DFT results

We ran transition-state theory on r2SCAN+rVV10 on a single Au adatom at a B step (with a triangular microfacet) of Cu(111) (remark: this method missed its lab check on barriers; only a scale, as the barrier is under 3 kT) and found that its rate per path of hopping on the terrace (25 °C) is 1.2e+11 s⁻¹, its rate per path of hopping on the terrace (100 °C) is 1.9e+11 s⁻¹, its rate per path of hopping on the terrace (250 °C) is 3.2e+11 s⁻¹ and its rate per path of hopping on the terrace (400 °C) is 4.3e+11 s⁻¹.